Simulation summary

Calculations on CoGe2 (space group Fm-3m) with r²SCAN-L yield an average DOS within approximately ±0.4 eV of the Fermi level of 0.547 states/eV per atom.
With MACE-MPA-0 (machine-learned potential), we obtain for chalcopyrite AgFeSe2 a lowest ω_opt(Γ) (< 0 if imaginary) of 20.63 1/cm.
Calculations on tetragonal Sr2Ir2InSi (space group P4mm) with AM05 yield an average DOS within approximately ±0.4 eV of the Fermi level of 0.469 states/eV per atom.
Calculations on cubic MgPt6Ag (space group Fm-3m) with PET-OMAD-S (machine-learned potential) yield an E_form of -0.27 eV atom⁻¹.
With DFT (LDA), we obtain for rhombohedral KRhF6 (space group R-3) an average DOS within approximately ±0.2 eV of the Fermi level of 0.811 states/eV per atom, a spin polarization around the Fermi energy of -99.78 % and a highest spin moment of any atom of 1.173 Bohr magnetons.
With optB88-vdW, we obtain for cubic TiAgNiAl (space group F-43m) an average DOS within approximately ±0.2 eV of the Fermi level of 0.580 states/eV per atom and a mean magnitude of the group velocity on the Fermi surface of 3.221 10⁵ m/s.
Calculations on triclinic CuInGeTe3Se (space group P1) with DFT-r2SCAN yield an orientationally averaged effective hole mass (harmonic average) of 0.241 m0.
Calculations on monoclinic ordered In2Se2.5S0.5 (space group Pm) with PET-MAD-S 1.6 (machine-learned potential) yield an E_form of -0.69 eV atom⁻¹.
With PET-OMAD-S+D3(BJ) (machine-learned potential), we obtain for orthorhombic ordered Ba0.25Sr0.75S (space group Cmmm) a volume of 26.9 Å^3/atom.
Calculations on orthorhombic ordered Hf0.25Zr0.75Pd2 (space group Immm) with DFT-HSE06 yield a calculated bandgap of 0.00 eV.
With DFT-PBEsol, we obtain for monoclinic Sb2O3 (antimony sesquioxide) (space group P21/c) a total (electronic + ionic) dielectric constant of 22.4. In the lab, Sb2O3 (phase not stated) shows a static permittivity of 12.8 (298 K, 1.5-2 kHz).
Calculations on BaSrCaSeO6 (space group F-43m) with DFT-r2SCAN yield a volume of 13.4 Å^3/atom.
Calculations on trigonal InAlPAs (space group P3m1) (ε_[1-100] = -1.5%, uniaxial) with GFN1-xTB (tight binding) yield a strain energy of 0.699 meV/atom and a uniaxial stress (tension positive) of -0.677 GPa.
With DFT-r2SCAN, we obtain for monoclinic ordered Si0.5Ge0.5 (space group C2/m) a volume of 21.3 Å^3/atom.
Calculations on rhombohedral Lu2Ir3Ga (space group R-3m) with PET-OMat-S (machine-learned potential) (remark: without LO-TO splitting) yield an ω_max(Γ) of 287 1/cm.
With DFT-HSE06, we obtain for monoclinic V3Zn6Al2Ga (space group C2/m) a volume of 13.9 Å^3/atom.
Calculations on tetragonal CaWO4 (calcium wolframate) (space group I41/a) (ε_[001] = +3%, uniaxial) with OFR2 yield a strain energy of 3.377 meV/atom and a uniaxial stress (tension positive) of 3.042 GPa.
Calculations on cubic NbPtIr4 (space group F-43m) with DFT-PBEsol yield a lowest ω_opt(Γ) (< 0 if imaginary) of -98.19 1/cm.
Calculations on rhombohedral Cu3VSSe3 (space group R3m) with r²SCAN+rVV10 yield an orientationally averaged effective hole mass (harmonic average) of 0.572 m0.
Calculations on tetragonal Mg4PdSn (space group I422) with PET-OMat-S (machine-learned potential) yield a GH of 15.54 GPa, a Hill Young's modulus EH of 42.67 GPa, an elastic stiffness c11 of 69.51 GPa, an elastic stiffness c12 of 55.58 GPa, an elastic stiffness c13 of 37.26 GPa and an elastic stiffness c33 of 107.3 GPa.
With BEEF-vdW, we obtain for monoclinic AuPS2 (space group Pm) a calculated smallest direct gap of 0.878 eV.
With DFT-PBEsol, we obtain for BaGeAs2O8 (space group C2/m) a total (electronic + ionic) dielectric constant of 12.2.
Calculations on orthorhombic In3Ni2 (space group Immm) with PET-OMat-S (machine-learned potential) (remark: without LO-TO splitting) yield an ω_max(Γ) of 213 1/cm.
With DFT-r2SCAN, we obtain for rhombohedral MgBiO3 (space group R-3) ((10-10) plane strained biaxially by +2%, remaining dimensions unchanged) (remark: without LO-TO splitting) an ω_max(Γ) of 541 1/cm.